DFT results

When P bound to the Ti vacancy in AlN₂Ti (I4₁/amd) is calculated with RPBE on rescaled r2SCAN geometries (remark: not checked against measurements; the small cell strains the interstitial, raising its energy; the lone vacancy reconstructs, with one Al atom moved from its own site to a site of Ti), the log₁₀(N_vac/N_host) for a trapped P fraction of 0.5 at T = 100 °C is -45.9, the log₁₀(N_vac/N_host) for a trapped P fraction of 0.5 at T = 400 °C is -25.6 and the log₁₀(N_vac/N_host) for a trapped P fraction of 0.5 at T = 800 °C is -16.2. We ran PBEsol on rescaled r2SCAN geometries on P bound to the Al vacancy in Al₂Au (Fm3̄m) (remark: not checked against measurements; the lowest interstitial has a host atom off its site, which may take a high barrier to reach; in the undisturbed crystal it would dissolve less, bind to vacancies more strongly and perhaps move faster) and found that its log₁₀(N_vac/N_host) for a trapped P fraction of 0.5 at T = 100 °C is -30.7, its log₁₀(N_vac/N_host) for a trapped P fraction of 0.5 at T = 400 °C is -16.8 and its log₁₀(N_vac/N_host) for a trapped P fraction of 0.5 at T = 800 °C is -10.4.